First-principles data

Compound, Symmetry, measured, Method, Result
rubidium titanium chloride RbTiCl3, "Cmcm, no. 63", -, r2SCAN+rVV10, mass per unit volume 3.13 g cm⁻³; energy relative to competing phases -36 meV/atom; E_coh 4.03 eV/atom
bismuth gold telluride BiAuTe2, "R-3m, no. 166", -, r2SCAN+rVV10, mass per unit volume 9.77 g cm⁻³; energy relative to competing phases 97 meV/atom; E_coh 2.93 eV/atom; N(EF) 0.36 per eV per atom
sodium thulium silver telluride Na3Tm5Ag2Te10, "C2/m, no. 12", -, HSEsol, mass per unit volume 6.94 g cm⁻³; energy relative to competing phases 39 meV/atom
orthorhombic cadmium metastannate, -, "density = 7.615 g/cm³ (perovskite type, X-ray cell volume)", DFT (r2SCAN), mass per unit volume 7.65 g cm⁻³; energy relative to competing phases 9 meV/atom; E_coh 4.21 eV/atom
potassium strontium cobalt hydride KSrCoH6, "F-43m, no. 216", -, DFT-PBE, mass per unit volume 2.90 g cm⁻³; E_coh 2.73 eV/atom
ZnMn2OF4, Imm2, -, r2SCAN+U, mass per unit volume 4.49 g cm⁻³; energy relative to competing phases 47 meV/atom
RbAgAlF6, Imma, -, DFT (r2SCAN), mass per unit volume 4.22 g cm⁻³; energy relative to competing phases 4 meV/atom; E_coh 4.26 eV/atom
tetragonal pentatungsten trisilicide, -, density = 14.523 g/cm³ (tetragonal), DFT (r2SCAN), mass per unit volume 14.58 g cm⁻³; energy relative to competing phases 20 meV/atom; E_coh 6.89 eV/atom; N(EF) 0.46 per eV per atom
intermetallic Ti2RuAl, "Fm-3m, no. 225", -, DFT (r2SCAN), mass per unit volume 6.13 g cm⁻³; E_coh 5.30 eV/atom; N(EF) 0.894 per eV per atom
lithium iron oxide Li5Fe3O8, "P1, no. 1", -, r2SCAN+U, mass per unit volume 3.95 g cm⁻³; energy relative to competing phases 17 meV/atom
AcI2O, "C2/m, no. 12", -, r2SCAN+rVV10, mass per unit volume 6.48 g cm⁻³; energy relative to competing phases 31 meV/atom; E_coh 4.70 eV/atom
MoReAl2, P4mm, -, DFT-PBE, mass per unit volume 9.38 g cm⁻³; energy relative to competing phases -3 meV/atom; E_coh 5.55 eV/atom; N(EF) 0.26 per eV per atom
manganese telluride Mn5Te8, "P-3m1, no. 164", -, DFT (r2SCAN), mass per unit volume 6.16 g cm⁻³; energy relative to competing phases 20 meV/atom; E_coh 3.08 eV/atom; N(EF) 0.38 per eV per atom
SrCaFe2O4, P4/mmm, -, r2SCAN+U+rVV10, mass per unit volume 4.86 g cm⁻³; energy relative to competing phases 42 meV/atom
calcium silver phosphide CaAgP, "P-62m, no. 189", -, r2SCAN+rVV10, mass per unit volume 5.05 g cm⁻³; energy relative to competing phases -23 meV/atom; E_coh 3.86 eV/atom
CrFO, "Pca21, no. 29", -, r2SCAN+rVV10, mass per unit volume 4.71 g cm⁻³; energy relative to competing phases 63 meV/atom; E_coh 5.21 eV/atom
IrSb2, P21/c, density = 10.98 g/cm³ (300 K), r2SCAN+rVV10, mass per unit volume 10.90 g cm⁻³; energy relative to competing phases -87 meV/atom; E_coh 4.83 eV/atom
thiospinel CuS4V2, -, "density = 4.12 g/cm³ (spinel, X-ray density)", DFT (r2SCAN), mass per unit volume 4.07 g cm⁻³; energy relative to competing phases 20 meV/atom; E_coh 4.58 eV/atom; N(EF) 0.53 per eV per atom
tantalum dioxyfluoride (TaO2F), "P4/mmm, no. 123", -, DFT (r2SCAN), mass per unit volume 6.37 g cm⁻³; energy relative to competing phases 132 meV/atom; E_coh 6.71 eV/atom
sodium pyrosilicate (Na6Si2O7), "P-1, no. 2", -, DFT (r2SCAN), mass per unit volume 2.75 g cm⁻³; energy relative to competing phases 8 meV/atom; E_coh 4.76 eV/atom
As2Co3Mn3Si, "P-62m, no. 189", -, DFT-PBE, mass per unit volume 7.64 g cm⁻³; energy relative to competing phases 12 meV/atom; E_coh 4.46 eV/atom; N(EF) 0.71 per eV per atom
manganese thorium oxide Mn2ThO6, "P-31m, no. 162", -, r2SCAN+U, mass per unit volume 6.83 g cm⁻³; energy relative to competing phases -23 meV/atom
strontium chromium chloride Sr2CrCl6, "P-1, no. 2", -, r2SCAN+rVV10, mass per unit volume 2.99 g cm⁻³; E_coh 4.11 eV/atom
sodium hafnium selenide NaHfSe2, "P-3m1, no. 164", -, DFT (r2SCAN), mass per unit volume 6.69 g cm⁻³; energy relative to competing phases 44 meV/atom; E_coh 4.56 eV/atom; N(EF) 0.42 per eV per atom
NaPbSbTe3, Cc, -, r2SCAN+rVV10, mass per unit volume 6.29 g cm⁻³; energy relative to competing phases 10 meV/atom; E_coh 2.93 eV/atom
chlorine trifluoride oxide (ClOF3), "Cm, no. 8", -, r2SCAN+rVV10, mass per unit volume 2.62 g cm⁻³; energy relative to competing phases 29 meV/atom; E_coh 1.94 eV/atom
CsNaS, P213, -, DFT (r2SCAN), mass per unit volume 3.07 g cm⁻³; energy relative to competing phases 68 meV/atom; E_coh 2.80 eV/atom
intermetallic VNi8, "I4/mmm, no. 139", -, DFT-PBE, mass per unit volume 8.73 g cm⁻³; energy relative to competing phases -12 meV/atom; E_coh 4.95 eV/atom; N(EF) 1.32 per eV per atom
barium monoferrite (BaFe2O4), "Ima2, no. 46", "BaFe2O4 (hexagonal, P63/mmc): density = 4.78 g/cm³ (298 K, X-ray)", r2SCAN+U, mass per unit volume 4.73 g cm⁻³; energy relative to competing phases 7 meV/atom
platinum silicide Pt3Si, "I4/mcm, no. 140", Pt3Si (phase not stated): density = 17.549 g/cm³ (X-ray), DFT (r2SCAN), mass per unit volume 17.29 g cm⁻³; E_coh 5.92 eV/atom; N(EF) 0.19 per eV per atom
lithium holmium oxide LiHoO2, "I41/amd, no. 141", -, optB86b-vdW, mass per unit volume 6.78 g cm⁻³; energy relative to competing phases 22 meV/atom
cesium manganese selenide Cs2Mn3Se4, "Ibam, no. 72", -, DFT-PBE, mass per unit volume 4.68 g cm⁻³; energy relative to competing phases -104 meV/atom; E_coh 3.47 eV/atom